Computed values

[PBEsol on r2SCAN+rVV10 geometries] (0001)-oriented wurtzite AlN between short-circuited oxygen-terminated RuO2(101) electrodes, d = 8 cation planes, rutile RuO2 strained to be commensurate with the film, one domain (remark: not checked against measurements; an electrode reconstructed; an interface reacted): Ez in the film (+z along the out-of-plane polarization) = -7.1 MV/cm
[r2SCAN+rVV10] a shorted capacitor of tetragonal (P4mm) PbTiO3 (001) between SrO-ended SrRuO3(001) electrodes, 17 cation planes thick, ending in TiO2, at -3% biaxial strain, cubic perovskite SrRuO3 strained to fit the film, abrupt single-domain model (remark: not checked against measurements; sensitive to spin; carriers spilled into the film in r2SCAN+rVV10, so barriers and fields reflect a pinned band edge, not the interface): Ez in the film (+z along the out-of-plane polarization) = -8.1 MV/cm
[PBEsol on r2SCAN+rVV10 geometries] wurtzite AlN(0001) capacitor with shorted WSi2(110) electrodes, 8 cation planes thick, tetragonal WSi2 strained to fit the film, abrupt single-domain model (remark: not checked against measurements; an electrode reconstructed): Ez in the film (+z along the out-of-plane polarization) = 1.8 MV/cm
[r2SCAN+rVV10] (001)-oriented polar orthorhombic Hf0.5Zr0.5O2 (space group Pca2_1) between short-circuited (110)-oriented vanadium electrodes, tFE = 8 cation layers, cation-ordered, V (bcc) strained to the FE, abrupt interfaces, single domain, P referenced to Fm-3m fluorite (remark: not checked against measurements): Ez in the film (+z along the out-of-plane polarization) = -3.0 MV/cm
[PBEsol on r2SCAN+rVV10 geometries] (111)-oriented polar orthorhombic Hf0.5Zr0.5O2 (space group Pca2_1) between short-circuited (0001)-oriented ruthenium electrodes, thickness: 6 cation planes, alloy: ordered, electrodes: hcp Ru strained to the film, model: abrupt single-domain, P reference: cubic fluorite, top interface: +1/2 F per outermost cation, P direction: top to bottom (remark: not checked against measurements): Ez in the film (+z along the out-of-plane polarization) = 1.7 MV/cm
[TASK on r2SCAN+rVV10 geometries] a shorted capacitor of polar (Pca21) ZrO2 (001) between RhAl(110) electrodes, 8 cation planes thick, CsCl-type RhAl strained to fit the film, abrupt single-domain model, polarization counted from cubic fluorite (remark: not checked against measurements): Ez in the film (+z along the out-of-plane polarization) = 1.7 MV/cm
[r2SCAN+rVV10] a shorted capacitor of wurtzite Al0.67Sc0.33N (0001) between B-ended ZrB2(0001) electrodes, 8 cation planes thick, ordered alloy with zigzag chains of the rarer cation, AlB2-type ZrB2 strained to fit the film, abrupt single-domain model (remark: not checked against measurements): Ez in the film (+z along the out-of-plane polarization) = 6.3 MV/cm
[LDA on r2SCAN+rVV10 geometries] wurtzite-phase Al0.67Sc0.33N(0001) layer between two molybdenum (110) contacts held at the same potential, 8 cation planes thick, ordered alloy with zigzag chains of the rarer cation, bcc Mo strained to fit the film, abrupt single-domain model, with 2/3 N added for each outermost cation at its top interface, polarized toward the top interface (remark: not checked against measurements): Ez in the film (+z along the out-of-plane polarization) = 3.0 MV/cm
[TASK on r2SCAN+rVV10 geometries] a shorted capacitor of tetragonal (P4mm) BaTiO3 (001) between Ir-ended IrAl(001) electrodes, 17 cation planes thick, ending in BaO, CsCl-type IrAl strained to fit the film, abrupt single-domain model (remark: not checked against measurements; the electrode is strained by up to 6.2%; carriers spilled into the film in r2SCAN+rVV10, so barriers and fields reflect a pinned band edge, not the interface): Ez in the film (+z along the out-of-plane polarization) = 3.3 MV/cm
[LDA on r2SCAN+rVV10 geometries] polar tetragonal (P4mm) PbZr0.5Ti0.5O3(001) slab between the (001) faces of two short-circuited platinum electrodes, 17 cation planes thick, ending in (Zr,Ti)O2, ordered alloy, fcc Pt strained to fit the film, abrupt single-domain model (remark: not checked against measurements): Ez in the film (+z along the out-of-plane polarization) = -1.2 MV/cm
[PBEsol on r2SCAN+rVV10 geometries] ferroelectric o-phase (Pca21) ZrO2 (001) layer between two grounded O-terminated RuO2 (100) contacts, 8 cation planes thick, rutile RuO2 strained to fit the film, abrupt single-domain model, polarization counted from cubic fluorite, polarity named as it started (remark: not checked against measurements; the film's middle turned into the tetragonal phase; an electrode reconstructed; sensitive to spin): Ez in the film (+z along the out-of-plane polarization) = 0.4 MV/cm
[TASK on r2SCAN+rVV10 geometries] polar tetragonal (P4mm) BaTiO3(001) slab between the (001) faces of two short-circuited gold electrodes, 17 cation planes thick, ending in TiO2, fcc Au strained to fit the film, abrupt single-domain model (remark: not checked against measurements; sensitive to the k-mesh; carriers spilled into the film in r2SCAN+rVV10, so barriers and fields reflect a pinned band edge, not the interface): Ez in the film (+z along the out-of-plane polarization) = -0.7 MV/cm
[LDA on r2SCAN+rVV10 geometries] (001)-oriented polar orthorhombic HfO2 (space group Pca2_1) between short-circuited (110)-oriented tungsten electrodes, monodomain film of 8 cation layers, body-centered cubic tungsten strained to match it, abrupt interfaces, cubic fluorite as the nonpolar reference (remark: not checked against measurements): Ez in the film (+z along the out-of-plane polarization) = 1.4 MV/cm
[r2SCAN+rVV10] (001)-oriented polar orthorhombic Hf0.5Zr0.5O2 (space group Pca2_1) between short-circuited (110)-oriented molybdenum electrodes, monodomain layer 8 cation planes thick, ordered cation sublattice, abrupt junctions, bcc Mo strained to be commensurate with the layer, P measured from cubic fluorite, O-rich upper interface (1/2 extra per outermost cation), polarized away from it (remark: not checked against measurements): Ez in the film (+z along the out-of-plane polarization) = -0.1 MV/cm
[LDA on r2SCAN+rVV10 geometries] wurtzite-phase AlN(0001) layer between two platinum (111) contacts held at the same potential, ferroelectric: 6 cation layers, single domain, electrodes: FCC Pt strained to the ferroelectric, interfaces: abrupt (remark: not checked against measurements; the film is so thin that its interfaces distort its middle; an electrode reconstructed): Ez in the film (+z along the out-of-plane polarization) = -0.2 MV/cm
[self-consistent HSE06 on r2SCAN+rVV10 geometries] (0001)-oriented wurtzite Al0.67Sc0.33N between short-circuited nitrogen-terminated TaN(111) electrodes, single-domain film of 8 cation layers, zigzag-chain ordering of the minority cation, abrupt interfaces, rocksalt TaN coherently strained to the film (remark: not checked against measurements; the electrode is strained by up to 5.4%; an electrode reconstructed; a hybrid is unreliable in the metal): Ez in the film (+z along the out-of-plane polarization) = 0.3 MV/cm
[RPBE on r2SCAN+rVV10 geometries] (0001)-oriented wurtzite AlN between short-circuited aluminum-terminated NiAl(001) electrodes, tFE = 8 cation layers, NiAl (CsCl type) strained to match the FE, single domain, abrupt metal/FE interfaces (remark: not checked against measurements; the electrode is strained by up to 6.0%): Ez in the film (+z along the out-of-plane polarization) = 5.0 MV/cm
[RPBE on r2SCAN+rVV10 geometries] a shorted capacitor of wurtzite Al0.67Sc0.33N (0001) between Al(111) electrodes, 8 cation planes thick, ordered alloy with zigzag chains of the rarer cation, fcc Al strained to fit the film, abrupt single-domain model, with 1 N removed and 1 O added for each outermost cation at its top interface, polarized toward the top interface (remark: not checked against measurements; an electrode reconstructed; carriers spilled into the film in r2SCAN+rVV10, so barriers and fields reflect a pinned band edge, not the interface): Ez in the film (+z along the out-of-plane polarization) = -6.0 MV/cm
[LDA on r2SCAN+rVV10 geometries] (001)-oriented polar orthorhombic Hf0.5Zr0.5O2 (space group Pca2_1) between short-circuited (110)-oriented tungsten electrodes, 8 cation planes thick, ordered alloy, bcc W strained to fit the film, single domain, polarization counted from cubic fluorite, with Si in place of all the outermost cations at its top interface, polarized away from the top interface (remark: not checked against measurements; an interface reacted): Ez in the film (+z along the out-of-plane polarization) = 1.5 MV/cm
[LDA on r2SCAN+rVV10 geometries] a shorted capacitor of polar (Pca21) Hf0.5Zr0.5O2 (111) between V-ended VN(111) electrodes, 6 cation planes thick, ordered alloy, rock-salt VN strained to fit the film, abrupt single-domain model, polarization counted from cubic fluorite (remark: not checked against measurements; the electrode is strained by up to 6.9%; an electrode reconstructed): Ez in the film (+z along the out-of-plane polarization) = -0.7 MV/cm
[PBEsol on r2SCAN+rVV10 geometries] (0001)-oriented WZ Al0.67Sc0.33N between two shorted SrRuO3(001) electrodes terminated by RuO2 planes, 8 cation planes thick, ordered alloy with zigzag chains of the rarer cation, cubic perovskite SrRuO3 strained to fit the film, single domain (remark: not checked against measurements; the electrode is strained by up to 6.2%; an electrode reconstructed; an interface reacted; a band edge is near the Fermi level in r2SCAN+rVV10, so carriers may spill into the film): Ez in the film (+z along the out-of-plane polarization) = -7.1 MV/cm
[TASK on r2SCAN+rVV10 geometries] MFM capacitor at 0 V (ferroelectric: Pca21 Hf0.5Zr0.5O2 (111), both electrodes: Rh (111)), 8 cation layers, ordered cation arrangement, fcc rhodium pseudomorphic to the film, single ferroelectric domain, abrupt junctions, P relative to centrosymmetric cubic fluorite (remark: not checked against measurements): Ez in the film (+z along the out-of-plane polarization) = 0.6 MV/cm
[r2SCAN+rVV10] a shorted capacitor of wurtzite GaN (0001) between N-ended ZrN(111) electrodes, 8 cation planes thick, rock-salt ZrN strained to fit the film, abrupt single-domain model (remark: not checked against measurements; carriers spilled into the film in r2SCAN+rVV10, so barriers and fields reflect a pinned band edge, not the interface): Ez in the film (+z along the out-of-plane polarization) = 6.4 MV/cm
[LDA on r2SCAN+rVV10 geometries] a shorted capacitor of wurtzite Al0.67Sc0.33N (0001) between N-ended HfN(111) electrodes, 8 cation planes thick, ordered alloy with zigzag chains of the rarer cation, rock-salt HfN strained to fit the film, abrupt single-domain model (remark: not checked against measurements; an electrode reconstructed): Ez in the film (+z along the out-of-plane polarization) = -4.1 MV/cm
[PBEsol on r2SCAN+rVV10 geometries] a shorted capacitor of wurtzite Al0.67Sc0.33N (0001) between Ru(0001) electrodes, 8 cation planes thick, ordered alloy with zigzag chains of the rarer cation, hcp Ru strained to fit the film, abrupt single-domain model (remark: not checked against measurements): Ez in the film (+z along the out-of-plane polarization) = 1.7 MV/cm
[PBEsol on r2SCAN+rVV10 geometries] (001)-oriented polar orthorhombic ZrO2 (space group Pca2_1) between short-circuited (111)-oriented aluminum electrodes, 8 cation monolayers, single-domain state, abrupt contacts to face-centred cubic Al strained onto the film, P defined relative to centrosymmetric cubic fluorite (remark: not checked against measurements; the electrode is strained by up to 6.5%): Ez in the film (+z along the out-of-plane polarization) = 0.4 MV/cm
[LDA on r2SCAN+rVV10 geometries] polar tetragonal (P4mm) PbTiO3(001) slab between the (001) faces of two short-circuited platinum electrodes, 17 cation planes thick, ending in TiO2, fcc Pt strained to fit the film, abrupt single-domain model, with Sn in place of all the outermost cations at its top interface, polarized toward the top interface (remark: not checked against measurements; carriers spilled into the film in r2SCAN+rVV10, so barriers and fields reflect a pinned band edge, not the interface): Ez in the film (+z along the out-of-plane polarization) = 3.2 MV/cm
[r2SCAN+rVV10] ferroelectric o-phase (Pca21) Hf0.5Zr0.5O2 (001) layer between two grounded Ti-terminated TiN (111) contacts, 8 cation planes thick, ordered alloy, rock-salt TiN strained to fit the film, abrupt single-domain model, polarization counted from cubic fluorite, with Ti in place of all the outermost cations at its top interface, polarized toward the top interface (remark: not checked against measurements; sensitive to spin; the film became distorted at an interface): Ez in the film (+z along the out-of-plane polarization) = -1.7 MV/cm
[PBEsol on r2SCAN+rVV10 geometries] (001)-oriented polar orthorhombic ZrO2 (space group Pca2_1) between short-circuited (0001)-oriented zirconium electrodes, single-domain film of 8 cation planes, atomically sharp contacts to hcp zirconium strained to match it, polarization with respect to the cubic fluorite phase (remark: not checked against measurements; the electrode is strained by up to 6.2%; an electrode reconstructed): Ez in the film (+z along the out-of-plane polarization) = 1.1 MV/cm
[self-consistent HSE06 on r2SCAN+rVV10 geometries] WZ Al0.67Sc0.33N(0001) between (0001)-oriented hafnium plates with no voltage across them, hcp hafnium contacts strained to fit a film 8 cation layers thick, ordered alloy with the less common cation in zigzag chains, single polarization domain (remark: not checked against measurements; an interface reacted; a band edge is near the Fermi level in r2SCAN+rVV10, so carriers may spill into the film; a hybrid is unreliable in the metal): Ez in the film (+z along the out-of-plane polarization) = 5.1 MV/cm
[LDA on r2SCAN+rVV10 geometries] a shorted capacitor of polar (Pca21) ZrO2 (001) between Rh(111) electrodes, 8 cation planes thick, fcc Rh strained to fit the film, abrupt single-domain model, polarization counted from cubic fluorite (remark: not checked against measurements): Ez in the film (+z along the out-of-plane polarization) = 1.9 MV/cm
[RPBE on r2SCAN+rVV10 geometries] short-circuited SrRuO3/BaTiO3/SrRuO3 (001) capacitor with a tetragonal P4mm film and SrO-terminated electrodes, film: 21 cation layers, termination: TiO2, electrodes: SrRuO3 (cubic perovskite) strained to the film, model: abrupt single-domain (remark: not checked against measurements; a band edge may be pinned at the Fermi level): Ez in the film (+z along the out-of-plane polarization) = -2.0 MV/cm